First-principles data

r2SCAN meta-GGA predicts that a film with its surfaces parallel to the (010) planes of Hf2S3 (film thickness ~11 Å) has a vacuum work function of 3.93 eV.
r²SCAN+SOC gives Ru on a lattice site (Ru_Al) in Al (space group I4/mmm, No. 139) (x_Ru = 3.12%) a DOS near E_F (about ±0.4 eV) of 0.354 states/eV per atom.
DFT (PBEsol) gives a neutral Br-site vacancy (V_Br) (site 2 of 2) in Cs4AuBr3 (space group Cmmm, No. 65) (supercell of 32 atoms) a total magnetization of the cell of 1 Bohr magnetons and a highest spin magnetic moment among all atomic sites of 0.020 Bohr magnetons.
MS-PBEl gives IrNi3Pd2 (space group Amm2, No. 38) (remark: doubtful: it includes the strain energy of another functional's geometry) a mixing energy relative to IrNi5 and IrPd5 in the Amm2 structure of 23.34 meV atom⁻¹.
DFT-LDA gives a film with its surfaces parallel to the (010) planes of MnFe6Al5 (~12 Å thick ({110} of the parent cubic lattice)) a DOS near E_F (about ±0.2 eV) of 1.256 states/eV per atom, a spin polarisation near the Fermi level of -9.78 % and a highest spin magnetic moment among all atomic sites of 1.763 Bohr magnetons.
DFT (PBEsol) predicts that IrCo6 (space group P-6m2, No. 187) has a DOS near E_F (about ±0.4 eV) of 1.095 states/eV per atom, a spin polarisation near the Fermi level of -26.68 %, a modulus of rigidity (Hill average) of 125.4 GPa, a polycrystalline Young's modulus (Hill) of 321.9 GPa, a second-order elastic constant C11 of 445.1 GPa and a second-order elastic constant C12 of 191.8 GPa.
optB88-vdW predicts that Y2Au2Bi (space group P4/mbm, No. 127) has a DOS near E_F (about ±0.2 eV) of 0.571 states/eV per atom.
DFT (PBEsol) predicts that Zr2CoSi2 (space group C2/m) has a volume of 15.6 Å³ per atom.
PET-OMat-S (machine-learned potential) predicts that a neutral Zn-on-Au antisite (next to 1 Au and 11 Zn) in Au3Zn13 (space group Amm2) (32-atom cell, Au-rich) has a formation energy E_f of 0.69 eV.
HSE06 hybrid DFT gives YWN3 (space group Ama2, No. 40) a volume of 14.7 Å³ per atom.
r2SCAN meta-GGA gives a neutral Ga-on-Sc antisite in ScGaAlN3 (space group Cmc21) (24-atom cell, from the pure elements) a formation energy E_f of 2.72 eV.
rVV10 gives a nanosheet of SnGeO3 (space group P21/c, No. 14) (1-layer) a theoretical lowest direct band-gap energy E_dir of 2.333 eV.
r2SCAN meta-GGA predicts that Ti2TaNbAl10Hg2 (space group Pmm2) (far pair) has a minimum Hg–Hg separation of 6.794 Å.
MACE-MPA-0 (machine-learned potential) predicts that a neutral Mn interstitial in Mn2SnS6 (space group C2/m) (27-atom cell, from the pure elements) (remark: doubtful: it includes the strain energy of another functional's geometry) has a formation energy E_f of -0.83 eV.
HSE06 hybrid DFT gives In substituting for Ga in HfTaGaC (space group P-3m1) (1 in 8) a DOS near E_F (about ±0.4 eV) of 0.251 states/eV per atom.
HISS predicts that the KCuS (0 0 1) surface (space group Pnma, No. 62) (12.4 Å thick) has a VBM depth below vacuum of 5.02 eV.
r²SCAN+D3(BJ) predicts that substitutional Na on the Y site (Na_Y) in tetragonal YC2 (space group I4/mmm, No. 139) (site fraction 1/8) has a substitution energy E_sub of 2.79 eV.
mBJ predicts that MgZnC2N4 (space group I212121, No. 24) has an electron effective mass m* of 0.94 m0.
r²SCAN-L gives a neutral Au-site vacancy (V_Au) (5-fold site) in Sr2MgAu3Ga4 (space group P-4m2, No. 115) (30-atom supercell, referenced to the pure elements) (remark: doubtful: it includes the strain energy of another functional's geometry) a formation energy E_f of 1.15 eV.
r2SCAN meta-GGA gives I substituting for Te (3-fold site) in BiTeO4 (space group P1) (1 in 8) a substitution energy E_sub of 3.99 eV.
DFT (PBEsol) predicts that a neutral Se vacancy (site 1 of 4) in NaCr5Se8 (space group C2/m) (28-atom cell, from the pure elements) (remark: doubtful: it relaxed to a cell whose proportions differ from the given one's by over 8%) has a formation energy E_f of 2.65 eV.
HSE03+SOC predicts that the Na3Tl2Br5 (1 0 0) surface (space group C2/m, No. 12) (12.6 Å thick) has a VBM depth below vacuum of 6.65 eV.
mBEEF predicts that La3CuSiSe7 (space group P63, No. 173) (remark: doubtful: it includes the strain energy of another functional's geometry) has a formation energy from the elements of -1.59 eV per atom.
r2SCAN meta-GGA gives L12 FePt3 (space group Pm-3m, No. 221) (remark: not the ground state) a DOS near E_F (about ±0.4 eV) of 0.799 states/eV per atom, a spin polarisation near the Fermi level of -32.39 % and a highest spin magnetic moment among all atomic sites of 3.584 Bohr magnetons. In experiments on FePt3 (Pm-3m), the ordered moment is 3.3 μB (Cu3Au type, for Fe, 0 K, saturation moment).